diffusion of the O interstitial or interstitialcy along the Σ13 (510)[001] symmetric tilt grain boundary in rock-salt TiN was studied in GGA-PBEsol (remark: not checked against measurements), where its E_segr vs the same defect in bulk TiN (<0 = bound) equals -5.86 eV.